Crystal, Space group, Method, Result
Cu₂LaMg₄, "P4₂/mnm, no. 136", r2SCAN, "abs. cross section per particle volume (small sphere in water, 400–700 nm) 20 μm²/μm³; abs. cross section per particle volume (small sphere in water, 700–1350 nm) 4.0 μm²/μm³"
Mg4PdBi, C2/c, r2SCAN, cell volume per atom 23 A^3/atom
Y6InSi2, Immm, r2SCAN, 4d-projected electron count per Y site in the occupied bands 2.0; centre of gravity of the occupied Y 4d states with respect to the Fermi energy -1.54 eV; 5s-projected electron count per In site in the occupied bands 1.2; centre of gravity of the occupied In 5s states with respect to the Fermi energy -5.72 eV; 5p-projected electron count per In site in the occupied bands 2.6; centre of gravity of the occupied In 5p states with respect to the Fermi energy -1.71 eV
Pd5BiAs, P4/mmm, r2SCAN, average atomic basin volume of palladium from Bader analysis 17.1 Å^3; average atomic basin volume of bismuth from Bader analysis 19.6 Å^3; average atomic basin volume of arsenic from Bader analysis 14.3 Å^3
Au₂GaZn₃, "Pmc2₁, no. 26", r2SCAN, density of states at the Fermi energy 0.27 per eV per atom
Mg2NiAg, P4/mmm, r2SCAN, "lightness (L*) 84; a* value -3; CIELAB b* (+ yellow, − blue) -8; CIELAB chroma C* 8"
C₆H₄Ag₂N₄, "P2₁/c, no. 14", r2SCAN+rVV10, 44 component of the elastic stiffness tensor in Voigt notation 12.3 GPa; 55 component of the elastic stiffness tensor in Voigt notation 39.9 GPa; 66 component of the elastic stiffness tensor in Voigt notation 38.2 GPa; 15 component of the elastic stiffness tensor in Voigt notation 106 GPa; 25 component of the elastic stiffness tensor in Voigt notation 15.0 GPa; 35 component of the elastic stiffness tensor in Voigt notation 13.5 GPa
LaNa₄Np₃Se₈, "R3̄m, no. 166", r2SCAN+rVV10, calculated band gap 0.8 eV
As₂Ca₆PS, "P2₁/c, no. 14", r2SCAN+rVV10, average QTAIM charge of Ca 1.39 e; average QTAIM charge of As -2.22 e; average QTAIM charge of P -2.21 e; average QTAIM charge of S -1.69 e
Ca2Cu4Ga5, Immm, r2SCAN, ħω_p 4.32 eV; Fermi velocity v_F (rms) 6.26 ×10⁵ m/s; ρ_0λ product 18.6 ×10⁻¹⁶ Ω m²; lowest plasma frequency ω_p 3.20 eV; max. plasma freq. 5.14 eV; figure of merit ρλ along the optimal transport axis 13.4 ×10⁻¹⁶ Ω m²
BiRuSe, "P2₁/c, no. 14", r2SCAN, size of the Ru NMR quadrupolar coupling C_Q 62.2 MHz; highest Ru NQR frequency 18.5 MHz; principal EFG component V_zz at the Se site 6.30 ×10²¹ V/m²; η_Q(Se) 0.75
Sc₂Zn₃Zr, "P4/mmm, no. 123", r2SCAN, distance between the nearest scandium and zinc atoms 2.87 Å; distance between the nearest zirconium and zinc atoms 2.89 Å
B₄HoMo, "Pbam, no. 55", r2SCAN, 5d-projected electron count per Ho site in the occupied bands 2.0; Ho 5d-band center vs. VBM (occupied states) -3.68 eV; 4d-projected electron count per Mo site in the occupied bands 5.0; Mo 4d-band center vs. VBM (occupied states) -3.10 eV; 2p-projected electron count per B site in the occupied bands 2.5; B 2p-band center vs. VBM (occupied states) -4.25 eV
La2NiIr, Amm2, r2SCAN, Im ε_inter at ħω = 0.5 eV 21; Im ε_inter at ħω = 0.75 eV 20; Im ε_inter at ħω = 1 eV 25; Im ε_inter at ħω = 1.25 eV 30; Im ε_inter at ħω = 1.5 eV 29; Im ε_inter at ħω = 2 eV 26
Gd₆NpO₁₂, "R3̄, no. 148", r2SCAN+U, average QTAIM charge of Gd 2.15 e; average QTAIM charge of Np 2.81 e; average QTAIM charge of O -1.31 e
InNdNi, "P6̄2m, no. 189", r2SCAN, cell volume per atom 21 A^3/atom